First-principles data

cubic calcium lead fluoride CaPb3F8 (Pm-3m) | HSE06 | average volume per atom 16.6 A^3/atom
triclinic Cd3Hg3S2Se4 (P1) | HSE06 | average volume per atom 28.0 A^3/atom
monoclinic IrAg2In3 intermetallic (P2/m) | HSE12s | average volume per atom 19.2 A^3/atom
orthorhombic ordered Hf3Te0.5Se1.5 (Amm2) | HSE06+D3(BJ) | average volume per atom 20.7 A^3/atom
NbCr3 (Immm) | r²SCAN | average volume per atom 13.1 A^3/atom
Cs4Mg2Cd2AsP3 (Fmm2) | HSE06 | average volume per atom 30.5 A^3/atom
hexagonal silver beryllium arsenide AgBeAs (P63/mmc) | AM05 | average volume per atom 16.1 A^3/atom
orthorhombic Ti2TaAl3 intermetallic (Cmmm) | GGA-PBEsol | average volume per atom 15.9 A^3/atom